DFT results

monoclinic HfO₂, Nb_Hf-Fᵢ pair, charge +1, spin 1/2, about C1 symmetry, nucleus: Nb with 7 O at 1.90 to 2.28 Å, part of the defect, 3.88 Å from the atom with the most spin | DD-PBE0 on HSE06 geometries (remark: not checked against measurements) | eQV_zz/h of the ⁹³Nb nucleus: -74.7 MHz
monoclinic O₂Zr, Nb_Zr-Fᵢ pair, charge -2, spin 1, about C1 symmetry, nucleus: Nb with 7 O at 2.07 to 2.35 Å, part of the defect and with the most spin | HSE06 (remark: not checked against measurements) | eQV_zz/h of the ⁹³Nb nucleus: -60.8 MHz | EFG asymmetry parameter η: 0.56